CuMgCl4 in P21/c by r2SCAN+rVV10 → mh* along b 1.4 m₀, hole effective mass mh* at 5° from [100] 8.0 m₀
K₃InSe₃ in C2/m by r2SCAN+rVV10 → atomic volume 34 Å3/atom
Zn₂OF₂ in Ibam by r2SCAN → hole effective mass along the c axis 0.40 m₀, mh* along b 14 m₀, effective mass of holes in the a direction 33 m₀
Lu₂FeTiO₆ in P-1 by r2SCAN+U → total magnetic moment per atom 0.0 Bohr magnetons per atom
Pt3Au7 in C2/m by r2SCAN → atomic volume 17 Å3/atom
CaCu₂P₂ in I4/mmm by r2SCAN → 3d orbital population per Cu atom (occupied states) 9.7, centroid of the occupied Cu 3d PDOS (EF = 0) -4.14 eV, 3p orbital population per P atom (occupied states) 4.3, centroid of the occupied P 3p PDOS (EF = 0) -4.92 eV
GeSi₂As₃ in C2/m by r2SCAN+rVV10 → stiffness coefficient c11 38.0 GPa, stiffness coefficient c12 25.3 GPa, stiffness coefficient c13 19.4 GPa, stiffness coefficient c22 146 GPa, stiffness coefficient c23 13.4 GPa, stiffness coefficient c33 93.8 GPa
Cs₂Cu₂AuBr₆ in C2/m by r2SCAN+rVV10 → absorption cross section per particle volume (C_abs/V) for a small sphere immersed in water, 400 to 700 nm 8.4 μm²/μm³, absorption cross section per particle volume (C_abs/V) for a small sphere immersed in water, 700 to 1350 nm 7.3 μm²/μm³
La₂NiIrZn₄ in Amm2 by r2SCAN → 450 nm reflectance 52 %, 550 nm reflectance 54 %, 633 nm reflectance 51 %, 650 nm reflectance 51 %
BaCrRuP₂ in I-4m2 by r2SCAN → stiffness coefficient c11 158 GPa, stiffness coefficient c12 45.5 GPa, stiffness coefficient c13 58.2 GPa, stiffness coefficient c33 104 GPa, stiffness coefficient c44 39.1 GPa, stiffness coefficient c66 70.6 GPa
Ag₂FeF₆ in P4₂/mnm by HSE06 → calculated Eg 0.0 eV
LaGeS3 in P21/c by r2SCAN → atomic volume 24 Å3/atom